Crystal, Space group, System, Functional, Remark, Result
the transition state of the gas-phase oxidative addition Ir(hfac)(CO)2 + SiH4 → IrH(SiH3)(hfac)(CO)2, -, singlet path; hfac: hexafluoroacetylacetonate, ωB97X-D3(BJ), -, magnitude of the imaginary frequency 165 cm-1; total Hirshfeld charge on the first reactant's atoms -0.02 e
gaseous GaCl2, -, name: gallium dichloride, binary-encounter-Bethe (BEB) theory on G0W0 levels//ωB97X-D3(BJ), not checked against measurements, total electron-impact ionization cross section at 70 eV 9.76 Å²; total electron-impact ionization cross section at 100 eV 9.38 Å²; total electron-impact ionization cross section at 200 eV 7.47 Å²; total electron-impact ionization cross section at 500 eV 4.54 Å²; total electron-impact ionization cross section at 1000 eV 2.83 Å²
individual titanium atom adsorbed on the (110) surface of copper under an equibiaxial compressive strain of 3%, -, -, transition-state theory on RPBE with r2SCAN+rVV10's prefactor, "not checked against measurements; the adatom is metastable, as it's lower once it enters or rearranges the surface", rate per path of hopping in the easiest direction (25 °C) 2.1e+10 s⁻¹; rate per path of hopping in the easiest direction (100 °C) 5.5e+10 s⁻¹
bixbyite In2O3, Ia-3, "N on O's site, net spin 0 μB at charge +1 and 1 μB at charge 0", hybrid DFT (HSE06), one charge is never the lowest (negative U), transition level above valence band (+1/0) 1.46 eV; transition level below conduction band (+1/0) 1.15 eV